Mg3Ge2O7 [Cmc21] by MACE-MPA-0 (machine-learned potential) => mean atomic volume 9.9 Å³ per atom
Mg3Pd3As4 [P-43m] by AM05 => mean atomic volume 20.9 Å³ per atom
TiOHCl [Pmm2], +0.8% biaxial strain in the (001) plane by PBEsol => mean atomic volume 12.2 Å³ per atom
Si2GeO6 [C222], at 5 GPa by PET-OMAD-S+D3(BJ) (machine-learned potential) => mean atomic volume 13.9 Å³ per atom
Pb2SnTiO6 [I4/m], -2% biaxial strain in the (100) plane by PBE => mean atomic volume 12.9 Å³ per atom
Cd4S3Te [P3m1] by MACE-MPA-0 (machine-learned potential) => mean atomic volume 28.7 Å³ per atom
Mn6SnGe [P4/mmm], +1.5% uniaxial strain along [100] by SevenNet-l3i5 (machine-learned potential) (remark: not the ground state) => mean atomic volume 13.6 Å³ per atom
Bi4SSeTe4 [C2/m], at 2 GPa by GFN1-xTB (tight binding) => mean atomic volume 27.1 Å³ per atom
La2ScAlO6 [R-3] by rSCAN => mean atomic volume 12.0 Å³ per atom
WMo [Cmme] by PBE => mean atomic volume 16.0 Å³ per atom
BaAlGe [P-6m2] by PET-OMAD-S (machine-learned potential) => mean atomic volume 27.5 Å³ per atom
BaSrTi2O6 [Cm], +0.8% biaxial strain in the (010) plane by MACE-MPA-0 (machine-learned potential) => mean atomic volume 13.1 Å³ per atom